Calculated properties

the reaction (CH3)3CNH2* → CH3C(CH2)(CH3)NH2* + H* on Mo(110) precovered with 8.0 Cl per nm² (1.12 nm² cell) was studied in rev-vdW-DF2 (remark: this method missed its lab check on clean surfaces' barriers; the layer rearranges into a higher form than its reference, and a lower one may exist; the barrier may be too high, as the path starts above the reactants' lowest state), where its activation barrier from the adsorbed reactant equals 1.34 eV.

Within RPBE//rev-vdW-DF2, the reaction Ru(EtCp)(dmpd)* → Ru(cyclo[C(CH2CH3)CCHCHCH])(dmpd)* + H* on Ru(10-15) precovered with 5.9 NH per nm² (1.69 nm² cell, dmpd: 2,4-dimethylpentadienyl) (remark: the layer rearranges into a higher form than its reference, and a lower one may exist; the search may have missed a lower arrangement of the layer; the reactant is unbound in this method, so this means little) is found to have an activation barrier from the adsorbed reactant of 1.80 eV.

Within RPBE//rev-vdW-DF2, the reaction Rh(CH2CHCHCH2)(Cp)* → Rh(CH2CHCCH2)(Cp)* + H* on Rh(111) precovered with 5.7 NH per nm² (slab area 1.57 × 10⁻¹⁴ cm² per cell) (remark: an adsorbate's ring lies on the surface, and has nearly left its metal; an adsorbed state may be short-lived; the reactant is unbound in this method, so this means little) is found to have an activation barrier from the adsorbed reactant of 1.53 eV.

the reaction Ni(dmap)2* → Ni(dmap)* + dmap* on Al/Ni-terminated NiAl(110) precovered with 1.8 CH3CH(CH2)CH3 per nm² (1.64 nm² cell, dmap: 1-dimethylamino-2-propoxide) was studied in optB88-vdW//rev-vdW-DF2 (remark: the same calculation in rev-vdW-DF2 missed its lab check on clean surfaces' barriers; the path may rise further; only an estimate, as no saddle converged; DFT didn't follow the whole path), where its activation barrier from the adsorbed reactant equals 0.33 eV.